r2SCAN on HSE06 geometries predicts that Cl on O's site next to Mg on Zr's site in monoclinic ZrO2 (space group P21/c) (charge 0, spin 1/2, on the O site with 3 Zr at a mean 2.09 Å, about C1 symmetry, nucleus: Mg with 5 O at 1.95 to 2.45 Å and 1 Cl at 2.34 Å, part of the defect, 2.33 Å from the atom with the most spin) (remark: this charge is never the stable one) has a quadrupole coupling eQVzz/h of ²⁵Mg of -7.69 MHz and a net spin on the atom (in its Voronoi cell) of -0.001 electrons.
HSE06 hybrid DFT predicts that Mg on Ti's site next to interstitial H in tetragonal SrTiO3 (space group I4/mcm) (charge 0, spin 1/2, about C1 symmetry, nucleus: Mg with 6 O at 1.96 to 2.09 Å and 1 H at 2.00 Å, part of the defect, 2.05 Å from the atom with the most spin) (remark: this charge is never the stable one; some of the distortion may be the host's own) has a quadrupole coupling eQVzz/h of ²⁵Mg of -1.80 MHz, a field-gradient asymmetry η of 0.83, a net spin on the atom (in its Voronoi cell) of -0.004 electrons, a net s spin on the atom (in its PAW sphere) of -0.001 electrons, a net p spin on the atom (in its PAW sphere) of -0.001 electrons and a net d spin on the atom (in its PAW sphere) of -0.001 electrons.
HSE06 hybrid DFT predicts that Nb_{Mg} in magnesium monoxide (space group Fm-3m) (charge +2, spin 1/2, about D4h symmetry, nucleus: Mg with 6 O at 2.05 to 2.15 Å, 3.04 Å from the atom with the most spin, mean of 4 alike) has a quadrupole coupling eQVzz/h of ²⁵Mg of -1.66 MHz, a field-gradient asymmetry η of 0.72 and a net spin on the atom (in its Voronoi cell) of 0.003 electrons.
PBEsol on HSE06 geometries predicts that the Mg_{C}–Sn_{C} pair in diamond (carbon) (charge -1, spin 1/2, about C1 symmetry, nucleus: Mg with 9 C at 1.82 to 2.07 Å and 1 Sn at 2.30 Å, part of the defect, 1.82 Å from the atom with the most spin) (remark: the sign means little, as η is near 1) has a quadrupole coupling eQVzz/h of ²⁵Mg of -10.8 MHz.
HSE06 hybrid DFT gives Mg on Si's site in 3C-SiC (space group F-43m) (3C polytype, charge +1, spin 3/2, about Td symmetry, nucleus: Mg with 4 C at 2.13 Å, part of the defect, 2.13 Å from the atom with the most spin) a quadrupole coupling eQVzz/h of ²⁵Mg of 0.00 MHz, a net spin on the atom (in its Voronoi cell) of 0.156 electrons, a net s spin on the atom (in its PAW sphere) of -0.014 electrons, a net p spin on the atom (in its PAW sphere) of 0.060 electrons and a net d spin on the atom (in its PAW sphere) of 0.021 electrons.
HSE06 hybrid DFT predicts that the Mg_{Hf}–W_{Hf} pair in ordered Hf0.5Zr0.5O2 (space group Pc) (polar orthorhombic phase, Hf and Zr in alternate (001) planes, charge -2, spin 1, about C1 symmetry, nucleus: Mg with 6 O at 2.07 to 2.30 Å, part of the defect, 3.57 Å from the atom with the most spin) (remark: the sign means little, as η is near 1) has a quadrupole coupling eQVzz/h of ²⁵Mg of -4.83 MHz and a field-gradient asymmetry η of 1.
DD-PBE0 on HSE06 geometries predicts that the Ca_{Ga}–Mg_{Ga} pair in wurtzite gallium mononitride (space group P63mc) (charge -1, spin 1/2, about Cs symmetry, nucleus: Mg with 4 N at 2.01 to 2.09 Å, part of the defect, 2.09 Å from the atom with the most spin) has a quadrupole coupling eQVzz/h of ²⁵Mg of 10.6 MHz and a net spin on the atom (in its Voronoi cell) of 0.000 electrons.
HSE06 hybrid DFT gives the Mg_{Si}–Sn_{Si} pair in α-quartz silicon(IV) oxide (charge -1, spin 1/2, about C1 symmetry, nucleus: Mg with 4 O at 1.82 to 2.01 Å, part of the defect, 2.01 Å from the atom with the most spin) (remark: HSE06, which gave the structure, may spread the hole too far) a quadrupole coupling eQVzz/h of ²⁵Mg of 22.2 MHz, a field-gradient asymmetry η of 0.81, a net spin on the atom (in its Voronoi cell) of -0.008 electrons, a net s spin on the atom (in its PAW sphere) of -0.002 electrons, a net p spin on the atom (in its PAW sphere) of -0.002 electrons and a net d spin on the atom (in its PAW sphere) of -0.001 electrons.